Simulation summary

| crystal | system | functional | remark | standard deviation of the initial-state O 1s core-level shift across atoms [eV] | minimum initial-state O 1s binding energy shift relative to the mean [eV] | max. initial-state O 1s BE shift (vs. the mean of these O atoms) [eV] |
|---|---|---|---|---|---|---|
| a-InGaZnO (In:Ga:Zn = 3:2:1) | 102 O atoms, sample 4, generated by quenching, no defect introduced | r2SCAN | not checked against measurements; a learned potential made the glass | 0.35 | -1.16 | 0.91 |